Calculated properties

Ba2SrTeS2 (Cm) was studied in PBEsol+D3(BJ) (remark: doubtful: it includes the strain energy of another functional's geometry), where its E_mix (ref. Ba₂SrS₃ and Ba₂SrTe₃, both P-3m1) equals 50.31 meV/atom.